Simulation summary

Task: estimate the r2SCAN result for AlFe2Ge (space group P4/mmm).
Answer: imaginary dielectric function ε2 (interband only) at 0.5 eV 36, imaginary dielectric function ε2 (interband only) at 0.75 eV 28, imaginary dielectric function ε2 (interband only) at 1 eV 20, imaginary dielectric function ε2 (interband only) at 1.25 eV 16, imaginary dielectric function ε2 (interband only) at 1.5 eV 21 and imaginary dielectric function ε2 (interband only) at 2 eV 16

Task: estimate the r2SCAN result for InAuHf2 (space group P4/mmm).
Answer: imaginary dielectric function ε2 (interband only) at 0.5 eV 46, imaginary dielectric function ε2 (interband only) at 0.75 eV 47, imaginary dielectric function ε2 (interband only) at 1 eV 43, imaginary dielectric function ε2 (interband only) at 1.25 eV 31, imaginary dielectric function ε2 (interband only) at 1.5 eV 21 and imaginary dielectric function ε2 (interband only) at 2 eV 12

Q: What does r2SCAN give for Zn6Sr2Ge3 (space group P-62m)?
A: The imaginary dielectric function ε2 (interband only) at 0.5 eV is 9.3, the imaginary dielectric function ε2 (interband only) at 0.75 eV is 10, the imaginary dielectric function ε2 (interband only) at 1 eV is 19, the imaginary dielectric function ε2 (interband only) at 1.25 eV is 19, the imaginary dielectric function ε2 (interband only) at 1.5 eV is 15 and the imaginary dielectric function ε2 (interband only) at 2 eV is 19.

Task: estimate the r2SCAN result for In4Ag2Ca3 (space group C2/m).
Answer: imaginary dielectric function ε2 (interband only) at 0.5 eV 43, imaginary dielectric function ε2 (interband only) at 0.75 eV 26, imaginary dielectric function ε2 (interband only) at 1 eV 18, imaginary dielectric function ε2 (interband only) at 1.25 eV 27, imaginary dielectric function ε2 (interband only) at 1.5 eV 31 and imaginary dielectric function ε2 (interband only) at 2 eV 22

Task: estimate the r2SCAN result for ordered TiGe0.5Si0.5 (space group P21/m).
Answer: imaginary dielectric function ε2 (interband only) at 0.5 eV 77, imaginary dielectric function ε2 (interband only) at 0.75 eV 49, imaginary dielectric function ε2 (interband only) at 1 eV 35, imaginary dielectric function ε2 (interband only) at 1.25 eV 31, imaginary dielectric function ε2 (interband only) at 1.5 eV 25 and imaginary dielectric function ε2 (interband only) at 2 eV 18

Task: estimate the r2SCAN result for Sn4RhNiBa2 (space group Amm2).
Answer: imaginary dielectric function ε2 (interband only) at 3 eV 12 and imaginary dielectric function ε2 (interband only) at 5 eV 8.9

Q: What does r2SCAN give for In3IrNb12 (space group Pmmm)?
A: The imaginary dielectric function ε2 (interband only) at 3 eV is 18 and the imaginary dielectric function ε2 (interband only) at 5 eV is 10.

Task: estimate the r2SCAN result for Ni6Sc2B (space group R-3m).
Answer: imaginary dielectric function ε2 (interband only) at 0.5 eV 58, imaginary dielectric function ε2 (interband only) at 0.75 eV 25, imaginary dielectric function ε2 (interband only) at 1 eV 31, imaginary dielectric function ε2 (interband only) at 1.25 eV 32, imaginary dielectric function ε2 (interband only) at 1.5 eV 32 and imaginary dielectric function ε2 (interband only) at 2 eV 24

Q: What does r2SCAN give for WTa3Zr2 (space group R-3m)?
A: The imaginary dielectric function ε2 (interband only) at 3 eV is 20 and the imaginary dielectric function ε2 (interband only) at 5 eV is 11.

Task: estimate the r2SCAN result for GaAu8Ag4 (space group Pmm2).
Answer: imaginary dielectric function ε2 (interband only) at 3 eV 5.3 and imaginary dielectric function ε2 (interband only) at 5 eV 4.5

Q: What does r2SCAN give for GaMo2Ti (space group Ama2)?
A: The imaginary dielectric function ε2 (interband only) at 3 eV is 23 and the imaginary dielectric function ε2 (interband only) at 5 eV is 9.8.

Q: What does r2SCAN give for Y2MnCuC (space group P4/mmm)?
A: The imaginary dielectric function ε2 (interband only) at 3 eV is 10 and the imaginary dielectric function ε2 (interband only) at 5 eV is 5.5.